Simulation summary

Hg2BeSTe2 (I-4m2) was studied in r2SCAN (remark: without LO-TO splitting), where its highest optical phonon frequency at Γ equals 445 cm-1.
Within PBEsol, KH2PO3Te (Cm) (remark: without LO-TO splitting) is found to have a highest optical phonon frequency at Γ of 2277 cm-1.
Within PET-OMat-S (machine-learned potential), Cs2MgPbP2 (cesium magnesium lead phosphide) (P-4m2, No. 115) (remark: without LO-TO splitting) is found to have a highest optical phonon frequency at Γ of 235 cm-1.
Within SevenNet-0 (machine-learned potential), Zn2Si2As3Sb (C2) (remark: without LO-TO splitting) is found to have a highest optical phonon frequency at Γ of 329 cm-1.